compound & case & functional & remark & ICOHP_avg(O–Pd) for fcc-hollow O adatoms each bound to 3 Pd [eV] & mean ICOBI bond order of the O–Pd bonds of an fcc-site O adatom bonded to 3 Pd \\
\hline
initially unpassivated palladium (111) surface with oxygen adsorbed to an areal density of 1.3 atoms/nm² & in-plane supercell area: 0.79 nm2 & r²SCAN+rVV10 & from a provisional projection; its electronic state is in doubt; r2SCAN+rVV10's magnetism here may be an artefact & -3.07 & 0.42 \\